[hybrid DFT (HSE06)] monoclinic YPd2Au8 [C2/m] (remark: doubtful: it includes the strain energy of another functional's geometry): ΔH_f = -0.3 eV per atom
[DFT (LDA)] A15 V3Ir [Pm-3n], Sb substituting for Ir, 1 in 8 (remark: doubtful: it includes the strain energy of another functional's geometry): ΔE_sub = 1.5 eV
[DFT (r2SCAN)] monoclinic Ga2Si2O7 [P2_1/c] (remark: doubtful): hole effective mass (harmonic mean over directions) = 4.744 mₑ
[DFT (r2SCAN)] trigonal KTlAu2Te2 [P-3m1], neutral K interstitial (K_i), 24-atom cell: electronic DOS in a window of about ±0.4 eV centered on the Fermi energy = 0.160 states/eV per atom
[DFT (r2SCAN)] rhombohedral La2PtAl [R3m]: cell volume per atom = 26 Å^3/atom
[MACE-MPA-0 (machine-learned potential)] GeSiN2O [Pmm2], neutral O vacancy (next to 2 Si), 40-atom cell, from the pure elements: formation energy E_f = 5.8 eV
[r2SCAN+SOC] tetragonal Ta2Nb [I4/mmm], (1 0 0) face, 9.8 Å film: work function Φ = 3.7 eV
[hybrid DFT (HSE06)] hexagonal niobium diboride, Rh substituting for Nb (Rh_Nb), 1 in 8: electronic DOS in a window of about ±0.4 eV centered on the Fermi energy = 0.268 states/eV per atom
[LAK] SrPt4Ge2 [P42/mnm]: electronic DOS in a window of about ±0.4 eV centered on the Fermi energy = 0.392 states/eV per atom
[HSE12s] Ta10Ga6N [P-31m], Cd substituting for Ga, 1 in 12 (remark: doubtful: the average over energy may be far from the value at the Fermi level itself, and can even change the other way): electronic DOS in a window of about ±0.4 eV centered on the Fermi energy = 0.355 states/eV per atom
[DFT (r2SCAN)] Sr2CuWO6 [I4/m], (100) surface, 8.0 Å film: work function Φ = 5.4 eV
[r2SCAN+rVV10+SOC] 14H polytype of lead iodide, 2D slab, 2 layers: cleavage energy E_cl = 0.2 J m-2
[PBEsol+DMFT] trigonal Ta2Nb3VC3 [P3m1], neutral vanadium monovacancy (v_V), 36-atom cell: max. long-lived d moment (PM state) = 0.139 Bohr magnetons, max. d-shell μ_inst = 1.772 Bohr magnetons
[PBEsol+DMFT] monoclinic CuHgO2 [C2/m], (0 1 0) face, 6.0 Å film: max. long-lived d moment (PM state) = 0.006 Bohr magnetons, max. d-shell μ_inst = 0.866 Bohr magnetons
[hybrid DFT (HSE06)] monoclinic Sc4PAsBi2 [P2/m], neutral Sc monovacancy (V_Sc) (next to 1 As, 3 Bi and 2 P), 32-atom cell: electronic DOS in a window of about ±0.4 eV centered on the Fermi energy = 0.235 states/eV per atom
[vdW-DF3-opt2] hexagonal Sc3RhAl3Si2 [P-62m], (10-10) face, 17.1 Å film (remark: doubtful: it includes the strain energy of another functional's geometry): surface energy γ = 1.7 J m-2
[r2SCAN+rVV10] tetragonal Hf3MnIr2 [P4/mmm]: electronic DOS in a window of about ±0.2 eV centered on the Fermi energy = 0.382 states/eV per atom
[rVV10] orthorhombic GaAlS3 [Cmc2_1]: ΔH_f = -1.0 eV per atom
[BEEF-vdW] CoPtCu4 [P-3m1]: electronic DOS in a window of about ±0.2 eV centered on the Fermi energy = 0.545 states/eV per atom, spin polarization near the Fermi level = -42.17 %, maximum spin magnetic moment on a single atom = 1.631 Bohr magnetons
[hybrid DFT (HSE06)] tetragonal Co3Pd [I4/mmm], (1 0 0) face, 5.4 Å film (remark: doubtful: it includes the strain energy of another functional's geometry): surface energy γ = 1.4 J m-2
[hybrid DFT (HSE06)] tetragonal Cd4OF6 [P4_2/nmc], neutral Cd interstitial (Cd_i), 44-atom cell, from the pure elements (remark: doubtful: it includes the strain energy of another functional's geometry): formation energy E_f = 2.9 eV
[DFT (r2SCAN)] orthorhombic Sc2Pd2Ge3 [Cmcm]: ΔH_f = -0.8 eV per atom
[SevenNet-0 (machine-learned potential)] monoclinic Sr4Ni3PdSe8 [C2/m] (remark: doubtful: it relaxed to a cell whose proportions differ from the given one's by over 8%): transverse elastic wave velocity in the polycrystal = 1.554 km s⁻¹, θ_D^el = 175.7 K
[r2SCAN+SOC] orthorhombic Ta5Mo3 [Pmm2], Nb substituting for Mo (Nb_Mo) (next to 2 Mo and 6 Ta), 1 in 12: electronic DOS in a window of about ±0.4 eV centered on the Fermi energy = 0.920 states/eV per atom
[PET-OMat-S+D3(BJ) (machine-learned potential)] monoclinic In3GaTe2Se2 [Pm], 2D slab, 1 layer: cleavage energy E_cl = 0.3 J m-2
[DFT (r2SCAN)] cubic cesium sodium bismuth chloride (Cs2NaBiCl6) [Fm-3m], neutral Bi interstitial (Bi_i), 30-atom cell (remark: doubtful): net spin magnetic moment per cell = 0.333 Bohr magnetons, maximum spin magnetic moment on a single atom = 0.063 Bohr magnetons
[PBEsol+SOC] tetragonal FeCo3Ga2 [P4/mmm], (1 1 0) face, 4.0 Å film: total magnetic moment per atom = 1.0 μB per atom
[DFT-PBEsol] rhombohedral Mn2Fe5Co [R3m], (11-20) face, 3.6 Å film (remark: doubtful): average nearest-neighbor distance = 2.327 Å, extent of the slab's atomic coordinates along the surface normal = 2.773 Å, closest atom–atom distance = 2.243 Å
[BEEF-vdW] tetragonal HfNbPd [P4/nmm], (1 0 0) face, 8.5 Å film: work function Φ = 3.9 eV
[MS1] monoclinic In3P2As [C2], neutral P-on-In antisite defect (P_In) (site 1 of 3), 36-atom cell: computed maximum gap around the Fermi energy = 0.358 eV, computed energy gap between occupied and unoccupied states = 0.358 eV
[rev-vdW-DF2] orthorhombic Ge2SSe [Pmc2_1]: cell volume per atom = 22 Å^3/atom
[hybrid DFT (HSE06)] rhombohedral AlIn2Ga3PAs5 [R3]: computed E_gap = 1.0 eV